DFT (PBEsol) run on BaCuBiSe3 (space group P21/m) finished: isotropic shear modulus μ (Hill approximation) = 23.34 GPa, VRH Young's modulus = 59.36 GPa, Poisson's ratio (Hill) = 0.272, isotropic aggregate VP = 3.364 km/s, polycrystalline transverse sound velocity = 1.883 km/s
rVV10 run on Ga4Ge4Te3S (space group Pm) finished: isotropic shear modulus μ (Hill approximation) = 18.81 GPa, VRH Young's modulus = 47.19 GPa, highest Γ-point phonon frequency of the simulation cell = 277.0 cm-1, ΔE_mix vs. R-3m GaGeTe and R-3m GaGeS = 7.891 meV atom⁻¹, Poisson's ratio (Hill) = 0.254
SevenNet-l3i5 (machine-learned potential) run on LaBiO4 (space group C2/c) finished: isotropic shear modulus μ (Hill approximation) = 45.09 GPa, VRH Young's modulus = 118.5 GPa, Poisson's ratio (Hill) = 0.314, isotropic aggregate VP = 4.708 km/s, polycrystalline transverse sound velocity = 2.453 km/s, Debye temperature ΘD from the average sound velocity = 329.8 K
Stillinger-Weber (force field) run on Hg4S2SeTe (space group R3m) finished: isotropic shear modulus μ (Hill approximation) = 17.91 GPa, VRH Young's modulus = 48.42 GPa, elastic stiffness constant C11 = 77.50 GPa, elastic stiffness constant C12 = 42.12 GPa, elastic stiffness constant C13 = 41.10 GPa, elastic stiffness constant C33 = 88.03 GPa
DFT (PBEsol) run on Ba2SrSO6 (space group Fm-3m) finished: isotropic shear modulus μ (Hill approximation) = 64.39 GPa, VRH Young's modulus = 165.1 GPa, elastic stiffness constant C11 = 237.8 GPa, elastic stiffness constant C12 = 70.12 GPa, elastic stiffness constant C44 = 53.91 GPa
DFT (PBEsol) run on BeCdSn2As4 (space group I-4) finished: isotropic shear modulus μ (Hill approximation) = 31.19 GPa, VRH Young's modulus = 79.82 GPa, elastic stiffness constant C11 = 86.71 GPa, elastic stiffness constant C12 = 47.06 GPa, elastic stiffness constant C13 = 46.03 GPa, elastic stiffness constant C33 = 91.16 GPa
MACE-MPA-0 (machine-learned potential) run on NbIr2 (space group Cmcm) finished: isotropic shear modulus μ (Hill approximation) = 137.9 GPa, VRH Young's modulus = 357.7 GPa, Poisson's ratio (Hill) = 0.297, isotropic aggregate VP = 5.322 km/s, polycrystalline transverse sound velocity = 2.860 km/s, Debye temperature ΘD from the average sound velocity = 379.9 K
PET-MAD-S 1.6 (machine-learned potential) run on GaAlSb2 (space group I-42d) finished: isotropic shear modulus μ (Hill approximation) = 26.91 GPa, VRH Young's modulus = 68.43 GPa, elastic stiffness constant C11 = 74.11 GPa, elastic stiffness constant C12 = 37.97 GPa, elastic stiffness constant C13 = 37.95 GPa, elastic stiffness constant C33 = 73.26 GPa
PET-OMAD-S (machine-learned potential) run on Ta2RuAl3 (space group R-3m) finished: isotropic shear modulus μ (Hill approximation) = 94.23 GPa, VRH Young's modulus = 240.0 GPa, elastic stiffness constant C11 = 289.0 GPa, elastic stiffness constant C12 = 116.3 GPa, elastic stiffness constant C13 = 119.7 GPa, elastic stiffness constant C33 = 300.8 GPa
SevenNet-l3i5 (machine-learned potential) run on Ag4SiGeSe5S (space group Cm) finished: isotropic shear modulus μ (Hill approximation) = 9.31 GPa, VRH Young's modulus = 26.05 GPa, highest Γ-point phonon frequency of the simulation cell = 400.1 cm-1, ΔE_mix vs. Cm Ag4SiGeSe6 and Cm Ag4SiGeS6 = 9.182 meV atom⁻¹, Poisson's ratio (Hill) = 0.399, isotropic aggregate VP = 3.258 km/s
DFT (PBEsol) run on Rb2Na2MgZn3As4 (space group Fmm2) finished: isotropic shear modulus μ (Hill approximation) = 15.00 GPa, VRH Young's modulus = 37.60 GPa, highest Γ-point phonon frequency of the simulation cell = 298.9 cm-1, ΔE_mix vs. P4mm RbNaMg2As2 and P4mm RbNaZn2As2 = -1.094 meV atom⁻¹, Poisson's ratio (Hill) = 0.253, isotropic aggregate VP = 3.305 km/s
PET-OMat-S (machine-learned potential) run on SrNiCuSi (space group R3m) finished: isotropic shear modulus μ (Hill approximation) = 30.34 GPa, VRH Young's modulus = 79.49 GPa, elastic stiffness constant C11 = 164.8 GPa, elastic stiffness constant C12 = 60.20 GPa, elastic stiffness constant C13 = 30.34 GPa, elastic stiffness constant C33 = 92.43 GPa
Stillinger-Weber (force field) run on ZnCd5S4Te2 (space group P1) finished: isotropic shear modulus μ (Hill approximation) = 31.95 GPa, VRH Young's modulus = 81.11 GPa, highest Γ-point phonon frequency of the simulation cell = 411.4 cm-1, ΔE_mix vs. Imm2 Zn3S2Te and Imm2 Cd3S2Te = 9.449 meV atom⁻¹, Poisson's ratio (Hill) = 0.269, isotropic aggregate VP = 4.391 km/s
DFT (PBEsol) run on In2GaAs2P (space group Cm) finished: isotropic shear modulus μ (Hill approximation) = 32.97 GPa, VRH Young's modulus = 84.20 GPa, Poisson's ratio (Hill) = 0.277, calculated Vickers hardness (empirical relation) = 4.978 GPa, isotropic aggregate VP = 4.511 km/s, polycrystalline transverse sound velocity = 2.505 km/s
PET-MAD-S 1.6 (machine-learned potential) run on InGa2AsSb2 (space group I-4m2) finished: isotropic shear modulus μ (Hill approximation) = 27.71 GPa, VRH Young's modulus = 70.14 GPa, elastic stiffness constant C11 = 91.53 GPa, elastic stiffness constant C12 = 20.44 GPa, elastic stiffness constant C13 = 37.23 GPa, elastic stiffness constant C33 = 76.26 GPa
SevenNet-0 (machine-learned potential) run on NaCaScF6 (space group P3) finished: isotropic shear modulus μ (Hill approximation) = 43.18 GPa, VRH Young's modulus = 111.1 GPa, elastic stiffness constant C11 = 146.1 GPa, elastic stiffness constant C12 = 57.59 GPa, elastic stiffness constant C13 = 60.69 GPa, elastic stiffness constant C33 = 131.6 GPa
MACE-MPA-0 (machine-learned potential) run on Co2Cu5Ni (space group P2/m) finished: isotropic shear modulus μ (Hill approximation) = 64.14 GPa, VRH Young's modulus = 168.2 GPa, highest Γ-point phonon frequency of the simulation cell = 254.2 cm-1, ΔE_mix vs. R-3m CoNi3 and R-3m CoCu3 = 10.33 meV atom⁻¹, Poisson's ratio (Hill) = 0.311, isotropic aggregate VP = 5.126 km/s
PET-OMAD-S (machine-learned potential) run on Ru3Pt (space group Pm-3m) finished: isotropic shear modulus μ (Hill approximation) = 201.5 GPa, VRH Young's modulus = 496.7 GPa, highest Γ-point phonon frequency of the simulation cell = 182.5 cm-1, ΔH_mix from the Fm-3m end members Pt and Ru = -0.101 meV atom⁻¹, Poisson's ratio (Hill) = 0.232, isotropic aggregate VP = 6.189 km/s
DFT (PBEsol) run on InGa3Ge4O14 (space group R-3m) finished: isotropic shear modulus μ (Hill approximation) = 68.63 GPa, VRH Young's modulus = 186.3 GPa, highest Γ-point phonon frequency of the simulation cell = 870.1 cm-1, Poisson's ratio (Hill) = 0.357, isotropic aggregate VP = 6.942 km/s, polycrystalline transverse sound velocity = 3.272 km/s
MACE-MPA-0 (machine-learned potential) run on Zn2AlGaP2O2 (space group Pc) finished: isotropic shear modulus μ (Hill approximation) = 35.94 GPa, VRH Young's modulus = 96.02 GPa, highest Γ-point phonon frequency of the simulation cell = 592.0 cm-1, ΔE_mix vs. Pca21 ZnGaPO and Pca21 ZnAlPO = 1.653 meV atom⁻¹, Poisson's ratio (Hill) = 0.336, isotropic aggregate VP = 5.872 km/s
PET-OMAD-S (machine-learned potential) run on rock-salt MgS (space group Fm-3m) finished: isotropic shear modulus μ (Hill approximation) = 54.18 GPa, VRH Young's modulus = 129.7 GPa, relative total energy (P42/mnm phase taken as zero) = -100.9 meV atom⁻¹, Poisson's ratio (Hill) = 0.197, isotropic aggregate VP = 7.296 km/s, polycrystalline transverse sound velocity = 4.482 km/s
PET-OMat-S (machine-learned potential) run on MnAu5 (space group Cmmm) finished: isotropic shear modulus μ (Hill approximation) = 21.38 GPa, VRH Young's modulus = 60.77 GPa, Poisson's ratio (Hill) = 0.421, isotropic aggregate VP = 3.088 km/s, polycrystalline transverse sound velocity = 1.140 km/s, Debye temperature ΘD from the average sound velocity = 148.4 K
DFT (PBEsol) run on MgSe (space group R3m) finished: isotropic shear modulus μ (Hill approximation) = 14.80 GPa, VRH Young's modulus = 40.27 GPa, total energy per atom referenced to the zinc-blende (B3) structure = -3.51 meV atom⁻¹, Poisson's ratio (Hill) = 0.360, isotropic aggregate VP = 4.546 km/s
rVV10 run on Cu2TeBr6 (space group R-3) finished: isotropic shear modulus μ (Hill approximation) = 8.04 GPa, VRH Young's modulus = 21.32 GPa, elastic stiffness constant C11 = 41.18 GPa, elastic stiffness constant C12 = 18.68 GPa, elastic stiffness constant C13 = 11.30 GPa
PET-OMAD-S (machine-learned potential) run on Zr2RuPd (space group Fm-3m) finished: isotropic shear modulus μ (Hill approximation) = 29.66 GPa, VRH Young's modulus = 83.87 GPa, elastic stiffness constant C11 = 185.5 GPa, elastic stiffness constant C12 = 150.0 GPa, elastic stiffness constant C44 = 41.81 GPa, Poisson's ratio (Hill) = 0.414
PET-OMAD-S (machine-learned potential) run on In2Al2As3Sb (space group Amm2) finished: isotropic shear modulus μ (Hill approximation) = 26.48 GPa, VRH Young's modulus = 68.46 GPa, Poisson's ratio (Hill) = 0.292, calculated Vickers hardness (empirical relation) = 3.999 GPa, isotropic aggregate VP = 4.311 km/s, polycrystalline transverse sound velocity = 2.334 km/s
PET-OMat-S (machine-learned potential) run on VTiCN (space group P2/m) finished: isotropic shear modulus μ (Hill approximation) = 175.7 GPa, VRH Young's modulus = 435.8 GPa, Poisson's ratio (Hill) = 0.240, isotropic aggregate VP = 9.642 km/s, polycrystalline transverse sound velocity = 5.639 km/s, Debye temperature ΘD from the average sound velocity = 882.9 K
DFT (PBEsol) run on CsRb2KAu2Bi2 (space group Pm) finished: isotropic shear modulus μ (Hill approximation) = 5.84 GPa, VRH Young's modulus = 15.44 GPa, highest Γ-point phonon frequency of the simulation cell = 151.4 cm-1, ΔE_mix vs. Pm CsK3Au2Bi2 and Pm CsRb3Au2Bi2 = -0.114 meV atom⁻¹, Poisson's ratio (Hill) = 0.322, isotropic aggregate VP = 1.884 km/s
PET-MAD-S 1.6 (machine-learned potential) run on ScZr4Cd (space group Cmmm) finished: isotropic shear modulus μ (Hill approximation) = 28.71 GPa, VRH Young's modulus = 76.01 GPa, Poisson's ratio (Hill) = 0.324, isotropic aggregate VP = 4.173 km/s, polycrystalline transverse sound velocity = 2.129 km/s, Debye temperature ΘD from the average sound velocity = 250.4 K
SevenNet-l3i5 (machine-learned potential) run on ScZrInGa (space group P4mm) (remark: doubtful: it relaxed to a cell whose proportions differ from the given one's by over 8%) finished: isotropic shear modulus μ (Hill approximation) = 22.36 GPa, VRH Young's modulus = 61.59 GPa, elastic stiffness constant C11 = 114.5 GPa, elastic stiffness constant C12 = 69.92 GPa, elastic stiffness constant C13 = 73.18 GPa, elastic stiffness constant C33 = 94.16 GPa
PET-OMat-S (machine-learned potential) run on YCrF6 (space group R-3) finished: isotropic shear modulus μ (Hill approximation) = 36.88 GPa, VRH Young's modulus = 94.87 GPa, elastic stiffness constant C11 = 122.8 GPa, elastic stiffness constant C12 = 33.29 GPa, elastic stiffness constant C13 = 64.24 GPa, elastic stiffness constant C33 = 97.25 GPa
PET-MAD-S 1.6 (machine-learned potential) run on Ba4Mg4CuAg3 (space group I4mm) finished: isotropic shear modulus μ (Hill approximation) = 10.31 GPa, VRH Young's modulus = 27.28 GPa, highest Γ-point phonon frequency of the simulation cell = 215.7 cm-1, Poisson's ratio (Hill) = 0.323, isotropic aggregate VP = 2.913 km/s, polycrystalline transverse sound velocity = 1.490 km/s